Calculated properties

Task: estimate the r²SCAN on r²SCAN+rVV10 geometries result for a surface Hf atom (bonded to 3 O and 3 F, and to Cl of the adsorbate; 2.7 Å below the adsorbate-free surface's top heavy atom) beside reacted Si2Cl6 (split into Cl5FSi2 (with F from the slab, on Hf) and Cl (on Hf)) on a-HfO2 with F coverage of 6.7 nm⁻² (surface coverage 0.84 nm⁻²) (remark: one small patch, and a learned potential made the glass; the surface is metastable, as it has a lower form; other products may be lower).
Answer: initial-state Bader charge of Hf (no core hole) 2.66 e and final-state partial charge on Hf from Bader analysis, including the charge of the core hole 2.81 e

Task: estimate the r2SCAN result for Hf diffusing by the vacancy mechanism in TiN (No. 225) (occupying the Ti lattice site, associated with a missing Ti atom).
Answer: QB(Hf, TS) from Bader charge analysis 2.21 e, magnetic moment of Hf at the transition state 0 μ_B, V_rel (saddle point) 6.5 Å³ and minimum Hf-N distance at the transition state 1.95 angstrom

Q: What does r2SCAN give for a complex of Si at the Al position and Hf at the Al position in sapphire (Al2O3) (charge 0, atom: Hf with 6 O at 2.02 to 2.17 Å and 1 Si at 2.52 Å, part of the defect)?
A: The ground-state partial charge on hafnium from Bader analysis is 2.39 e.

Task: estimate the r2SCAN result for Ta on Hf's site next to a vacancy of O in HfZrO4 (Pc) (polar orthorhombic phase, Hf and Zr in alternate (001) planes, charge +1, on the O site with 2 Hf at 2.13 to 2.25 Å and 2 Zr at 2.13 to 2.26 Å, atom: Hf with 6 O at 2.01 to 2.23 Å, 2.3 Å from the defect).
Answer: ground-state partial charge on hafnium from Bader analysis 2.58 e and shift in the QTAIM atomic charge of Hf from its value in the defect-free crystal -0.08 e

Q: What does r2SCAN give for Hf on Ru's site in amorphous Ru37Ta37N26 (mean over sites) (remark: a learned potential made the glass)?
A: The Bader charge of Hf is 1.50 e, the atomic volume of Hf from Bader analysis is 12.9 Å³, the magnetic moment per Hf atom is 0 μ_B and the nearest-neighbor distance of Hf is 2.38 angstrom.

Task: estimate the r2SCAN result for Hf diffusing by the vacancy mechanism in TaC (No. 225) (occupying the Ta lattice site, associated with a missing Ta atom).
Answer: QB(Hf, TS) from Bader charge analysis 1.99 e, magnetic moment of Hf at the transition state 0 μ_B, V_rel (saddle point) 6.0 Å³ and minimum Hf-C distance at the transition state 2.00 angstrom

Task: estimate the r²SCAN on r²SCAN+rVV10 geometries result for a Hf atom (in C7H12HfNO; bonded to O, N and 5 C, and to 3 O of the surface) of the adsorbed product of the step O-Hf(C5H5)(NMe2)2* + H2O → O-Hf(C5H5)(NMe2)(OH)* + HNMe2 (earlier: HfCp(NMe2)3 binds at O-H and loses NMe2 as HNMe2) on hydroxylated hexagonal La2O3(0001), with 10.0 OH per nm² (coverage 0.83 per nm²) (remark: one of several forms of this termination; the surface is metastable, as it has a lower form; the product may have lower forms; a little less sure, as it converged slowly).
Answer: final-state partial charge on Hf from Bader analysis, including the charge of the core hole 2.54 e and ΔN_Bader of the adsorbate (core-hole state minus ground state, overestimates charge transfer) 0.40

Q: What does r2SCAN give for Hf diffusing by the vacancy mechanism in IrO2 (No. 136) (occupying the Ir lattice site, associated with a missing Ir atom) (remark: a structure wasn't relaxed in its final electronic state)?
A: The QB(Hf, TS) from Bader charge analysis is 2.74 e, the magnetic moment of Hf at the transition state is 0 μ_B, the V_rel (saddle point) is 8.5 Å³ and the minimum Hf-O distance at the transition state is 2.02 angstrom.